{"compound": "2H-MoSe2", "space_group": "No. 194", "system": "substitutional Cd impurity at the Mo site (CdMo)", "method": "HSE06 hybrid DFT", "nearest-neighbour Cd–Se distance, charge state 0 [Å]": 2.69, "displacement of Cd from the lattice site in charge state 0 [Å]": 0.17, "nearest-neighbour Cd–Se distance, charge state -1 [Å]": 2.69, "displacement of Cd from the lattice site in charge state -1 [Å]": 0.09, "nearest-neighbour Cd–Se distance, charge state -2 [Å]": 2.68, "displacement of Cd from the lattice site in charge state -2 [Å]": 0.09}